Simulation summary

Calculations on a surface N atom (bonded to 2 Si, and to C and Mg of the adsorbate; 0.5 Å below the adsorbate-free surface's top heavy atom) beside reacted MgCp2 (split into C5H5Mg (on N and Si) and C5H5 (on Si)) on bare β-Si3N4(0001) (coverage 0.67 per nm²) with r2SCAN ΔSCF on r2SCAN+rVV10 geometries (remark: its lab check passed, but had no case like this; the surface is metastable, as it has a lower form; other products may be lower) yield a N 1s binding energy (referenced to the vacuum level of the adsorbate-free surface, calibrated to one measured line) of 403.54 eV, a XPS chemical shift of N 1s from the substrate component of 0.90 eV, an initial-state contribution to the substrate-referenced nitrogen 1s binding-energy shift of 0.78 eV and a final-state (screening) contribution to the N 1s binding energy shift from the substrate line of 0.12 eV.
Calculations on a Zn atom (neighbours O at 1.90 and 1.91 Å; H at 1.63 Å; nearest metal Ga at 2.69 Å; 1.55 Å from the defect) at an O vacancy holding one H (charge 0; as H on metal; the missing O was bonded to 1 Ga and 3 Zn; nearest metals Zn at 1.6 Å, Ga at 1.8 Å, Zn at 2.2 Å, Zn at 2.7 Å and Zn at 3.5 Å) in In-Ga-Zn oxide (amorphous, 1:3:6 metal atomic ratio) with r2SCAN meta-GGA (remark: a learned potential made the glass; this form is never the stable one in HSE06) yield an atomic s spin population ρs in the PAW sphere of 0.022 electrons, a spin-up minus spin-down p occupancy of the atom's PAW sphere of 0.056 electrons and a d-orbital spin population in the atom's PAW sphere of 0.019 electrons.
With binary-encounter-Bethe (BEB) theory on Hartree-Fock orbitals with an ωB97M-V threshold, we obtain for gaseous TiCpH2 (name: (cyclopentadienyl)dihydridotitanium) (remark: not checked against measurements) a total ionization cross section at an incident electron energy of 8 eV of 0.0248 Å², a total ionization cross section at an incident electron energy of 10 eV of 0.215 Å², a total ionization cross section at an incident electron energy of 12 eV of 1.29 Å², a total ionization cross section at an incident electron energy of 15 eV of 3.02 Å², a total ionization cross section at an incident electron energy of 20 eV of 6.21 Å² and a total ionization cross section at an incident electron energy of 30 eV of 10.8 Å².
Calculations on HfS₂ (P-3m1) with As replacing 5.56% of the S atoms, i.e. 1.7×10²¹ As atoms per cm³ (bulk layered host at its undoped r2SCAN+rVV10 lattice constants, regularly spaced neutral dopants, without spin-orbit effects) with LAK on r2SCAN+rVV10 geometries (remark: not checked against measurements; its carriers are neither clearly free nor bound) yield a host-core-aligned shift of the conduction band minimum (CBM) with doping of 0.032 eV, a band-unfolding weight of the CBM state of 98 %, an arsenic character of the conduction band edge of 1.6 % and a CBM spin splitting (minority − majority) of 0.033 eV.
Calculations on the equilibrium [TaO(OH)₄(H₂O)]⁻ + C₉H₇NO ⇌ [TaO(C₉H₆NO)(OH)₃]⁻ + 2 H₂O in aqueous solution (ligand, in any protonation state: 8-hydroxyquinolinate) with LC-ωPBE-D3(BJ)/SMD//B3LYP-D4 with no outer waters (remark: not checked against measurements, and ωB97M-V/SMD's mean absolute error on binding constants is 9.3 log units) yield a log10 equilibrium constant (25 °C) of 8.2.
With PBE0-D3(BJ)/SMD//B3LYP-D4, we obtain for the aqueous cleavage of the Si-O bond of SiF3-OSiH3 (a cluster model of SiO2) by HF (4 further explicit waters, etchant at 1 mol/L, associative path) (remark: this method missed its lab check) a ΔG‡ at 25 °C (maximum rise in G from the reactants or any prior minimum) of 28.4 kJ mol⁻¹ and a log10 k (Eyring, per bond, k in s⁻¹, 25 °C, 1 M etchant) of 7.8.
Calculations on the Al(C₂H₅)I₂* → Al(C₂H₅)I* + I* step on the (001) face of Al/Cu-terminated η2-CuAl, indexed with b < c < a with optB88-vdW//rev-vdW-DF2 (remark: this method puts whole depositions too far uphill) yield a surface reaction energy ΔE, each adsorbate in its own cell of 0.06 eV.
With HISS, we obtain for a vacancy of O next to a vacancy of Zr in HfZrO4 (space group Pc) (on the O site with 1 Hf + 2 Zr neighbours at a mean 2.11 Å, net spin 1 μB at charge +1 and 0 μB at charge 0, in a metastable form at charge +1) (remark: such values missed their lab check) a PL FWHM (0 K, electron capture, initial charge +1) of 0.59 eV.
With r2SCAN meta-GGA, we obtain for the Ga_In–Si_In complex in bixbyite In₂O₃ (charge +1, C1 symmetry, local vibrational mode: the highest of 4 found about its light atoms, mainly a stretch of O-Si) a mode kinetic energy fraction on O at 1.67 Å from the defect's Si of 0.66, a KE(defect Si)/KE(mode) of 0.27, a mode kinetic energy fraction on O at 1.70 Å from the defect's Si of 0.02 and an angle of the mode eigenvector to a ⟨111⟩ axis at the defect's silicon atom of 16 °.
With RPBE, we obtain for cluster of 5 Mg atoms on Al(111) (non-reacted adsorption configuration) (remark: the same calculation in r2SCAN+rVV10 missed its lab check) an energy difference between heaped or upright and flat-lying structures (former minus latter) of 0.30 eV.
With r2SCAN+rVV10, we obtain for one Ne atom in non-crystalline InGaZnO₄ (at one cell's bottleneck, in a ring of 2 Ga, 3 In, 1 Zn and 6 O atoms, centred 1.75 Å from the nearest atom of the undisturbed glass, closest contact Ne to O 2.27 Å, at the transition state) (remark: a learned potential made the glass; bonds of the glass change; a lower path may be missing) an ω_harm of the guest (highest mode, fixed host) of 370 1/cm and a harmonic wavenumber ν̃ of the 2nd highest guest mode in a rigid glass matrix of 230 1/cm.
With PBE0-D3(BJ)//ωB97X-D3(BJ), we obtain for gaseous CuF(hfac) (name: fluoro(hexafluoroacetylacetonato)copper) (remark: not checked against measurements; the double hybrid and the other functionals disagree) an EA_v of 2.44 eV and a vertical detachment energy (VDE) of the anion of 3.86 eV.